Calculated properties

Within optB88-vdW//rev-vdW-DF2, the surface reaction Ru(CH₂CHCH₂)_ads → Ru(CH₂CCH₂)_ads + H_ads on single-crystal Ru(0001) (remark: this method puts whole depositions too far uphill) is found to have a reaction energy at infinite separation of the adsorbed species of 0.08 eV.
Within r²SCAN+rVV10//rev-vdW-DF2, the reaction PhMe* → cyclo[C(CH2)CHCHCHCHCH]* + H* on Mo(110) (remark: not checked against measurements) is found to have a reaction energy at infinite separation of the adsorbed species of -0.92 eV.